{"compound": "β-Si3N4(0001) surface with 6.0 OH and 6.0 NH groups per nm²", "system": "F atom (bonded to W; one of 5 alike) of intact adsorbed WF6, coverage 0.67 × 10¹⁴ cm⁻²", "method": "HSE06 ΔSCF on r²SCAN+rVV10 geometries", "remark": "not checked against measurements; the surface is metastable, as it has a lower form; a bond of the surface opens; less sure, as electrons probably drifted into a level that the hole pulls down", "F 1s XPS chemical shift referenced to the F atom bonded to W in the free WF6 molecule [eV]": -2.65}
{"compound": "TiSi", "space_group": "Pnma", "system": "rearranged defect that replaces one Ti with B", "method": "r²SCAN + defect scattering theory", "remark": "not checked against measurements; only the initial slope, as a whole at.% may add far less; less reliable, as a host atom has left its site", "Δρ0,avg/c in the dilute limit [μΩ cm per at.%]": 68.8, "a-axis residual resistivity per atomic percent in the dilute limit [μΩ cm per at.%]": 71.3, "dρ_0,b/dc (c → 0) [μΩ cm per at.%]": 66.0, "residual resistivity increase per at.% of defects along [001], dilute limit [μΩ cm per at.%]": 69.0}
{"compound": "the reaction Rh(hfac)(CO)2* + O* → Rh(CO)2* + CF3C(O)2CHC(CF3)O* on Rh(100)", "system": "hfac: hexafluoroacetylacetonate", "method": "harmonic transition-state theory on r²SCAN+rVV10//rev-vdW-DF2", "remark": "the same calculation in rev-vdW-DF2 missed its lab check on barriers; only an estimate, as no saddle converged", "log10(kf/s⁻¹) at 200 °C, per site at unit coverages": -1.5, "log10(kf/s⁻¹) at 300 °C, per site at unit coverages": 1.0, "log10(kf/s⁻¹) at 400 °C, per site at unit coverages": 2.8, "base-10 logarithm of the per-site reverse rate constant in s⁻¹ at 300 °C and unit coverages": 9.3}
{"compound": "Si0.5Ge0.5(100) fully covered by OH–Si–Ge–H dimers, with the adsorbates on alternating sides of the row", "system": "etch step (*Ge)2(*GeH)Si(OH) + H2O(g) + H2O(g) → (*Ge)(*GeH)Si(OH)2 + *GeH + H2O(g) (H2O breaking the Si-Ge back bond, with a second H2O as the proton's relay), at the Si atom initially bonded to one O (1.66 Å) and three Ge (2.39, 2.39, 2.46 Å), 2.39 Å bond cleaved, 1.22 nm² surface cell", "method": "r²SCAN+rVV10", "remark": "this method missed its lab check on barriers; one random arrangement of the alloy", "E_act (adsorbed reactants → TS) [eV]": 1.58, "ETS (relative to separated reactants) [eV]": 0.22, "E(TS) − E(adsorbed products) [eV]": 1.19}
{"compound": "interstitial Pt in amorphous Ir45Ta55", "system": "optimized from starting points in the largest free-volume pockets, avg. over sites", "method": "r2SCAN meta-GGA", "remark": "not checked against measurements; a learned potential made the glass", "insertion energy relative to bulk Pt [eV]": -0.74, "solution energy at the saddle point of the lowest-barrier hop, relative to bulk Pt [eV]": 0.66}
{"compound": "polar o-phase (Pca21) Hf0.5Zr0.5O2(001) with RuAl(110) top and bottom contacts shorted together", "system": "8 cation planes thick, ordered alloy, CsCl-type RuAl strained to fit the film, abrupt single-domain model, polarization counted from cubic fluorite, with 1/2 O removed and 1/2 F added for each outermost cation at its top interface, polarized toward the top interface", "method": "TASK on r²SCAN+rVV10 geometries", "remark": "not checked against measurements", "normal component of the electric field within the film (negative if directed against the polarisation) [MV/cm]": 3.3}
{"compound": "Si–O bond-breaking reaction with two HF in aqueous etching of SiO2, modeled by the Si(OSiH3)(OH)2-OH cluster", "system": "3 additional explicit water molecules, 1 M preassociated etchant, associative pathway", "method": "r²SCAN-D4/SMD//B3LYP-D4", "remark": "this method missed its lab check; the change with temperature is unreliable", "log10(k_Eyring/s⁻¹) per bond at 80 °C with 1 mol/L pre-associated etchant": 3.5}
{"compound": "HfN (100) surface, bare before adsorption, with 1.2 × 10¹⁴ F atoms/cm² adsorbed", "system": "removal of one surface atom as HfF(g), 0.81 nm² surface cell", "method": "r²SCAN+rVV10", "remark": "not checked against measurements; an upper bound", "removal energy of the most easily removed site found, with surface species providing any ligands [eV]": 8.13}
{"compound": "non-crystalline In–Ga–Zn oxide with [In]:[Ga]:[Zn] = 5:1:3", "system": "O atom (of a hydroxyl; neighbours In at 2.21 Å (which has 6 O), In at 2.24 Å (5 O), In at 2.37 Å (6 O); H at 0.992 Å; 0.99 Å from the defect) at interstitial H (charge +1; as a hydroxyl; nearest metals Ga at 2.5 Å, In at 2.6 Å, In at 2.6 Å, In at 2.9 Å and In at 3.1 Å), broadening width 1 eV, energies corrected to reproduce the experimental peak in ZnO", "method": "r²SCAN with half a core hole", "remark": "such values missed their lab check; a learned potential made the glass", "X-ray absorption onset E_onset at the O K edge (0.25 Mb criterion) [eV]": 532.97, "O K-edge XAS centroid (528–548 eV) [eV]": 539.96, "oxygen K-edge absorption peak energy (1st of 3 peaks) [eV]": 534.9, "energy of the 2nd of 3 peaks in the O K-edge XANES [eV]": 540.8, "O K-edge absorption peak energy (3rd of 3 peaks) [eV]": 546.2}
{"compound": "HfZrO4", "space_group": "Pc", "system": "La-La pair (La_Zr–La_Hf), ferroelectric orthorhombic phase with alternating (001) planes of Hf and Zr, q = 0", "method": "r2SCAN meta-GGA", "Bader charge of one O atom 1.6 Å from the defect center [e]": -1.33, "Bader charge of one O atom 1.7 Å from the defect center [e]": -1.31, "Bader charge of one O atom 2.5 Å from the defect center [e]": -1.30, "Bader charge of one O atom 2.9 Å from the defect center [e]": -1.32, "mean Bader charge on 2 O atoms at 3.0 Å from the defect centre [e]": -1.33, "Bader charge of one Hf atom 3.1 Å from the defect center [e]": 2.65}
{"compound": "GaN(0001) slab with a mixed top termination of 75% Ga–OH and 25% Ga–H2O", "system": "surface O atom (bonded to 2 H and Ga; donating 2 H bonds to O; level with the adsorbate-free surface's top heavy atom; one of 2 alike) beside reacted MoF6 (turned into F6MoO (with O from the slab, on Ga)), coverage 0.95 × 10¹⁴ cm⁻²", "method": "r²SCAN ΔSCF on r²SCAN+rVV10 geometries", "remark": "its lab check passed, but had no case like this; the slab has an unscreened polarization field; the surface is metastable, as it has a lower form; the slab's own field lowers the top's lines by roughly 0.2 eV against the substrate's; other products may be lower", "binding energy Eb of the oxygen 1s level with respect to the vacuum level of the surface without adsorbates (calibrated to one measured line) [eV]": 537.83}
{"compound": "gaseous MoCpCl(CO)3", "system": "name: tricarbonylchloro(cyclopentadienyl)molybdenum", "method": "binary-encounter-Bethe (BEB) theory on G0W0 levels//ωB97X-D3(BJ)", "remark": "not checked against measurements", "maximum of the total ionization cross section σ_ion(E) for electron collisions [Å²]": 30.0, "electron impact energy at maximum σ_ion [eV]": 76}
{"compound": "HfO2 (Pbcn, SG 60) with lanthanum at 6.25% of cation sites, charge neutrality being kept by oxygen vacancies at 1.56% of oxygen sites", "system": "film constrained in plane to the (001) net of the polar phase, biaxially strained by -2%, own lowest-energy orientation, alloy modeled by one Hf30La2O63 SQS", "method": "r²SCAN+rVV10", "mean net Bader charge of La [e]": 2.15, "mean net Bader charge of Hf [e]": 2.73, "mean net Bader charge of O [e]": -1.37}
{"compound": "wurtzite AlN", "system": "vacancy-Be pair (V_Al–Be_Al), charge -1, spin 3/2, about Cs symmetry, nucleus: Al with 4 N at 1.85 to 1.90 Å, 3.79 Å from the atom with the most spin, mean of 2 alike", "method": "HSE06 hybrid DFT", "remark": "a state with opposed spins is lower; the ground state is unsure", "quadrupole coupling constant CQ(²⁷Al) [MHz]": -3.46, "quadrupolar asymmetry parameter ηQ": 0.62, "integrated spin magnetization in the atom's Voronoi volume [electrons]": -0.001, "s-orbital spin population in the atom's PAW sphere [electrons]": -0.002, "site-projected net spin of p character (PAW sphere) [electrons]": -0.003, "Nd↑ − Nd↓ in the atom's PAW sphere [electrons]": 0.004}
{"compound": "gaseous Fe(hfac)2(thf)2", "system": "from the crystal with space group Pna21, 8 formula units per primitive cell", "method": "rev-vdW-DF2", "dipole moment [D]": 1.29, "mean distance between bonded iron and oxygen atoms [Å]": 2.052}
{"compound": "SiO2 on 4H-SiC(1-100)", "system": "C atom (bonded to 4 Si at 1.84 to 1.93 Å; 2.1 Å from the defect's centre; 2.9 Å into the 4H-SiC from the interface) at interstitial H (charge -1; 1.7 Å into the 4H-SiC from the interface) in a stack", "method": "PBEsol ΔSCF on HSE06 geometries", "remark": "atoms' shifts narrowly missed their lab check; one small model of the interface", "ΔBE (C 1s, same atom, with defect minus without) [eV]": -0.60, "initial-state contribution to the C 1s core-level shift relative to the same atom without the defect [eV]": -0.62, "final-state (screening) contribution to the C 1s binding energy shift relative to the same atom in the defect-free structure [eV]": 0.02}
{"compound": "clean (100) facet of MgO", "system": "ordered monolayer of the amine C12H27N (R-NH2 → RNH2*, R = dodecyl), grafting density 3.79 molecules/nm², 1 per simulation cell", "method": "rev-vdW-DF2", "number of gauche torsions along the tails, Ng [per cell]": 0, "average number of molecule–surface bonds [per molecule]": 1, "adsorbate–substrate bond distance r(N–Mg) [Å]": 2.29}
{"compound": "non-crystalline In–Ga–Zn oxide with [In]:[Ga]:[Zn] = 3:1:2", "system": "In atom (bonded to 6 O; 2.69 Å from the defect) at interstitial H (charge -1; as a hydroxyl; nearest metals Ga at 2.3 Å, Zn at 2.6 Å, In at 2.7 Å, Ga at 2.8 Å and In at 2.8 Å)", "method": "LAK on r²SCAN geometries", "remark": "such values missed their lab check, which had only other elements; a learned potential made the glass; it may ionize in a larger cell; metals trap two of the electrons, and in HSE06 such forms are almost never as stable as charge +1", "¹¹⁵In NMR quadrupolar coupling parameter C_Q [MHz]": -210}
{"compound": "R3m-structured InGaZnO4 with 7.7×10²⁰ Sc atoms per cubic centimeter in place of 6.25% of its Ga atoms", "system": "layer-ordered structure (Ga and Zn on separate layers), neutral dopants in a periodic supercell, pristine r2SCAN lattice constants, 3m site symmetry", "method": "r2SCAN meta-GGA", "remark": "not checked against measurements", "mean NN distance dNN of Sc [Å]": 2.031, "minimum nearest-neighbour distance of Sc [Å]": 2.004, "longest first-neighbour distance around the scandium atom [Å]": 2.079, "displacement of the Sc atom from its ideal lattice site [Å]": 0.02, "mean nearest-neighbour distance at the substitution site in the pristine host [Å]": 1.932}
{"compound": "zinc-blende GaAs", "space_group": "F-43m", "system": "H-O pair (H_i–O_As), charge +1, spin 1/2, about Cs symmetry, nucleus: O with 1 H at 0.99 Å and 2 Ga at 2.02 to 2.03 Å, part of the defect, 3.24 Å from the atom with the most spin", "method": "HSE06 hybrid DFT", "remark": "this charge is never the stable one", "site-projected net spin of p character (PAW sphere) [electrons]": 0.043}
{"compound": "hydroxylated anatase TiO2(001), with 4.7 terminal OH per nm²", "system": "C atom (bonded to 2 H, N and C; one of 2 alike) of intact adsorbed trimethyl(pyrrolidino)silane, coverage 0.78 per nm²", "method": "HSE06 ΔSCF on r²SCAN+rVV10 geometries", "remark": "its lab check passed, but had no case like this; the real surface's full reconstruction is left out; at best metastable, as a reacted form is lower", "binding energy Eb of the carbon 1s level with respect to the vacuum level of the surface without adsorbates (calibrated to one measured line) [eV]": 290.55}
{"compound": "aqueous oxidation of the SiHF-Si back bond at an edge site of an H-capped Si10 cluster modelling silicon (100), by H2O2 with NH3", "system": "3 extra explicit H2O, preassociated etchant at 1 mol/L, multistep oxidation", "method": "PBE0-D3(BJ)/SMD//B3LYP-D4", "remark": "this method missed its lab check", "ΔG‡(25 °C, largest rise from reactants or any earlier minimum) [kJ/mol]": 31.2, "log10(k_Eyring/s⁻¹) per bond at 25 °C with 1 mol/L pre-associated etchant": 7.3}
{"compound": "α-AlF3(01-12) with one extra AlF3 formula unit", "system": "ligand transfer F* + Ga(NMe2)3 → NMe2* + GaF(NMe2)2, which hands NMe2 to the added Al atom (originally bonded to 5 F), 1.92 nm² surface cell", "method": "HSE06-D3(BJ)//r²SCAN+rVV10", "remark": "not checked against measurements; the product has a lower form", "ΔE (separated reactants → separated products) [eV]": 0.62, "desorption energy of the volatile product [eV]": 2.77}
{"compound": "diamond cubic Si", "space_group": "Fd-3m", "system": "In on Si's site next to interstitial Cr, in its lowest form at each charge", "method": "HSE06 hybrid DFT", "defect relaxation volume for q = 0 [Å3]": 19.0, "biaxial strain coefficient of the formation energy, (001) plane, tensile strain positive, charge state q = 0 [meV/%]": -146, "strain sensitivity of the defect formation energy under [110] uniaxial tensile stress, signed minimum over orientations (q = 0) [meV/%]": -79, "rate of change of the formation energy with uniaxial-stress tensile strain along [110], q = 0, highest value over orientations [meV/%]": -58}
{"compound": "HfS2 (P-3m1) with P on 2.08% of the S sites (6.2×10²⁰ cm⁻³)", "system": "periodically doped bulk layered solid, neutral dopants, cell held at the pristine r2SCAN+rVV10 size and shape, no spin-orbit interaction", "method": "HSE06 on r²SCAN+rVV10 geometries", "remark": "not checked against measurements; the valence band edge is ill-defined", "calculated centre of gravity of the minority-spin impurity band in the band gap above the top of the valence band [eV]": 0.95, "calculated bottom of the dopant-induced minority-spin band in the bandgap, referenced to the top of the valence band [eV]": 0.92, "calculated energy above Ev of the top of the minority-spin impurity band in the band gap [eV]": 0.99, "band filling of the minority-spin impurity states in the gap [%]": 0.0, "P contribution to the minority-spin impurity band in the band gap [%]": 34, "weight of the minority-spin in-gap impurity band on the neighbors of P [%]": 24}
{"compound": "α-Ga2O3 (R-3c) doped with Sn on 1.56% of the Ga sites (6.5×10²⁰ cm⁻³)", "system": "neutral dopants on a regular lattice, r2SCAN cell of the dopant-free crystal, SOC off", "method": "LAK on r²SCAN geometries", "remark": "the same calculation in HSE06 missed its lab check", "Fermi level position above the VBM [eV]": 4.648, "optical effective mass of the conduction electrons [m_0]": 0.380, "unscreened plasma energy ħω_p [eV]": 1.53}
{"compound": "amorphous In-Ga oxide (In:Ga = 3:1)", "system": "O atom (bonded to 2 In and 1 Ga; 3.89 Å from the defect) at interstitial H (charge -1; as a hydroxyl; nearest metals In at 2.4 Å, Ga at 2.6 Å, In at 2.6 Å, In at 2.7 Å and In at 2.8 Å)", "method": "r2SCAN meta-GGA", "remark": "such values missed their lab check; a learned potential made the glass; it may ionize in a larger cell; metals trap two of the electrons, and in HSE06 such forms are almost never as stable as charge +1", "¹⁷O quadrupole coupling C_Q (eQV_zz/h) [MHz]": 3.73, "ηQ": 0.54}
{"compound": "polar orthorhombic (Pca21) Hf0.5Zr0.5O2 with Li on 6.25% of the cation sites and compensating vacancies on 4.69% of the O sites", "system": "zero pressure, single Hf15Zr15Li2O61 SQS realization, uniform (no nucleation or domain walls) switching via Pbcm with through-plane O displacement past the cations", "method": "HSE06 on r²SCAN+rVV10 geometries", "remark": "the polar phase is strongly distorted", "calculated bandgap (at the transition state) [eV]": 4.9}
{"compound": "MoSi2", "space_group": "I4/mmm", "system": "decohesion at a (001) layer of indium atoms substituting for silicon, C11b-type structure, In coverage 2.44 nm⁻² (1 per 4 in-plane primitive cells), neutral supercell, cut across a 1.33 Å interplanar gap, both faces Si-terminated, In on the post-cleavage relaxed surface", "method": "r2SCAN meta-GGA", "work function φ (of the face with In) [eV]": 4.6}
{"compound": "tetragonal (P42/nmc) ZrO2 with Sc on 6.25% of the cation sites and Cl on 3.12% of the anion sites", "system": "stress-free, one quasi-random Zr30Sc2O62Cl2 cell", "method": "HSE06 on r²SCAN+rVV10 geometries", "remark": "the same calculation in r2SCAN+rVV10 missed its lab check; the tetragonal cell is distorted, and is tetragonal only on average", "energy relative to the polar orthorhombic Pca2_1 phase [meV per formula unit]": 29.7}
{"compound": "one oxygen atom on free-standing monolayer hexagonal BN with a 21.8° tilt boundary made of pentagons and heptagons, with B–B bonds", "system": "after relaxation the defect differs on its two sides, one called upper", "method": "HSE06-D3(BJ) on r²SCAN+rVV10 geometries", "remark": "barely checked against measurements", "binding energy Eb at the lowest-energy site (with respect to the isolated atom, positive for binding) [eV]": 6.81, "energy relative to ½ O2, at its deepest site [eV]": -4.13, "energy relative to an adatom on the pristine sheet, at its deepest site [eV]": -5.41}
{"compound": "non-crystalline In–Ga–Zn oxide with [In]:[Ga]:[Zn] = 3:2:1", "system": "Zn atom (bonded to 4 O; 3.09 Å from the defect) at an O vacancy (charge +2; the missing O was bonded to 1 In, 1 Ga and 2 Zn; nearest metals Ga at 2.3 Å, Zn at 2.3 Å, Zn at 2.5 Å, In at 2.6 Å and Zn at 3.1 Å)", "method": "r2SCAN meta-GGA", "remark": "not checked against measurements; a learned potential made the glass; without the cell's charged background, about 0.2 eV higher per unit of positive charge; with the core hole its sign may differ", "initial-state Zn 1s binding energy relative to the average for zinc in the defect-free film [eV]": 0.34, "change in the atom's initial-state Zn 1s binding energy on introducing the defect [eV]": -0.03}